At the GGA-PBEsol level, lead hafnate (I4/m) shows a formation energy of -2.55 eV per atom.

At the GGA-PBEsol level, Mo2 Ti1 (I4/mmm) shows a formation energy of -0.16 eV per atom.